Si, As–vacancy pair (E center), charge 0, spin 1/2, about Cs symmetry, nucleus: Si with 4 Si at 2.36 Å, 3.82 Å from the atom with the most spin / DFT-HSE06 (remark: the isotropic part lacks core polarization) / ²⁹Si A-tensor principal component of least magnitude: -21.8 MHz / intermediate-magnitude principal value of the ²⁹Si hyperfine tensor: -22.7 MHz / largest-magnitude principal value of the ²⁹Si hyperfine tensor: -36.9 MHz
β-Si₃N₄, Pt interstitial, charge +1, spin 1/2, about Ci symmetry, nucleus: Si with 4 N at 1.71 to 1.77 Å, 2.8 Å from the atom with the most spin, mean of 2 alike / DFT-HSE06 (remark: the isotropic part lacks core polarization) / ²⁹Si A-tensor principal component of least magnitude: 3.30 MHz / intermediate-magnitude principal value of the ²⁹Si hyperfine tensor: 4.74 MHz / largest-magnitude principal value of the ²⁹Si hyperfine tensor: 4.84 MHz
4H-SiC (P6₃mc, No. 186), O incorporated on the C sublattice, 4H polytype, charge +1, spin 1/2, on the hexagonal site of C, about Cs symmetry, nucleus: Si with 4 C at 1.87 to 1.89 Å, 2.89 Å from the atom with the most spin, mean of 2 alike / DFT-HSE06 (remark: the isotropic part lacks core polarization) / ²⁹Si A-tensor principal component of least magnitude: -36.8 MHz / intermediate-magnitude principal value of the ²⁹Si hyperfine tensor: -37.8 MHz / largest-magnitude principal value of the ²⁹Si hyperfine tensor: -43.5 MHz